Calculated properties

- alpha-AlF3 (01-12), 6-fold coordinated site, reaction Al(HCOO)2* + F* + HCOOH(g) → Al(HCOO)3* + HF(g) at a top Al atom (originally bonded to 6 F), 1.92 nm² cell: ωB97M-V//r²SCAN+rVV10 (remark: not checked against measurements; a state may be metastable) reaction energy of the ligand's uptake 0.16 eV
- CoF2(110) surface, reaction CoCl* + F* + SiCl4(g) → CoCl2* + SiFCl3(g) at a top Co atom (originally bonded to 5 F), 1.25 nm² cell: rev-vdW-DF2//r²SCAN+rVV10 (remark: not checked against measurements; a structure isn't fully relaxed; its electronic state is in doubt) reaction energy of the ligand's uptake -0.83 eV